Computed values

compound, system, theory, remark, "O 1s binding energy shift in the initial-state approximation, relative to the O mean in the pristine film [eV]", change in the atom's initial-state O 1s binding energy on introducing the defect [eV]
a-InGaZnO4 model prepared by cooling at 270 K/ps, "O atom (bonded to 1 Ga and 2 Zn; 3.74 Å from the defect) at interstitial H (charge -1; as a hydroxyl; nearest metals Ga at 2.3 Å, Ga at 2.6 Å, In at 2.9 Å, Ga at 2.9 Å and Zn at 3.0 Å)", r2SCAN, "not checked against measurements; a learned potential made the glass; metals trap two of the electrons, and in HSE06 such forms are almost never as stable as charge +1; includes a lasting rearrangement of the glass; without the cell's charged background, about 0.2 eV higher per unit of positive charge; with the core hole its sign may differ", -0.51, -0.19